{"compound": "gas-phase addition Mo((CH3)3CN)2Cl2 + N2H4 → Mo((CH3)3CNH)((CH3)3CN)(NH2NH)Cl2", "method": "ωB97X-D3(BJ)", "Mo Hirshfeld charge (product) [e]": 0.71}
{"compound": "gas-phase oxidative addition Mo(EtCp)2 + CH3CH2I → Mo(C2H5)(EtCp)2I", "method": "ωB97X-D3(BJ)", "Mo Hirshfeld charge (product) [e]": 0.45}
{"compound": "gas-phase reaction Mo(cyclo[CH2CHCHCHCHCHCH])(CO)2 + Si(OH)3(Si(OH)3) → Mo(cyclo[CH2CHCHCHCHCHCH])(Si(OH)3)2(CO)2", "system": "second reactant: a molecular model of an oxygen vacancy, which is an Si-Si bond; surface modeled: silica", "method": "ωB97X-D3(BJ)", "Mo Hirshfeld charge (product) [e]": 0.23}